First-principles data

## BaCrF6 (space group R-3m), magnetic moments reversed on every other (10-10) plane
PBEsol results
magnetic moment: 0.00 μ_B/atom